We ran PBEsol on a (0 0 1)-oriented tetragonal scheelite bismuth orthovanadate surface in I41/a, #88 (8.7 Å thin film) and found that its electron affinity χ is 5.25 eV.
When the neutral Cd_i defect in CaCd2As2 in P-3m1, #164 (30 atoms per supercell, pure elements as reference) is calculated with PBE (remark: doubtful), the ΔEf is 2.27 eV.
When a (1 1 0)-oriented MnFePtNi surface in P4mm, #99 (7.6 Å thin film) is calculated with PBEsol, the magnetic moment is 1.93 μB/atom.
We ran PBEsol on the F_O defect in rock-salt magnesia (sublattice concentration 1/16) (remark: doubtful) and found that its total spin moment ms of the cell is 0.334 Bohr magnetons and its largest local spin magnetic moment μ_spin is 0.008 Bohr magnetons.
We ran r2SCAN on a (0 0 1)-oriented Li9Bi2Sb surface in Immm, #71 (7.0 Å thin film) and found that its surface energy is 0.58 J m⁻².
When a sheet of LiO4I in I41/a (4 layers) is calculated with r2SCAN+D4, the electron affinity χ is 6.56 eV.
We ran PBEsol on InGaAsBi in R3m, #160 and found that its atomic volume is 30.1 Å^3/atom.
We ran optB88-vdW on a (1 1 0)-oriented YIrC2 surface in Amm2, #38 (8.5 Å thin film) (remark: doubtful: it includes the strain energy of another functional's geometry) and found that its surface energy is 1.46 J m⁻².